Within r²SCAN+rVV10, In(110) (I4/mmm) grown on LaZn₅(101̄0) (P6/mmm) is found to have a separation work of 1.90 J m-2, a minimum distance across the interface d_min of 2.60 Å and a contact potential across the interface of 0.0821 eV.